Computed values

| compound | space group | system | theory | remark | result |
|---|---|---|---|---|---|
| hexagonal ZrB<sub>2</sub> | P6/mmm, #191 | interstitial cadmium diffusion | PBEsol on r2SCAN geometries | not checked against measurements; a lower path may be missing | activation energy for migration in the [001] direction 4.64 eV; upper bound on the 3D migration barrier 4.71 eV; activation energy for migration as a true interstitial, with no stop on a host atom's site 0.19 eV |
| tetragonal W<sub>2</sub>N | I4<sub>1</sub>/amd, #141 | interstitial cobalt diffusion | PBEsol on r2SCAN geometries | not checked against measurements; the host's order may not be its lowest; a lower, disordered structure isn't counted | E<sub>m</sub> (3D) 2.18 eV; solution energy at the highest saddle point, relative to bulk Co 5.22 eV |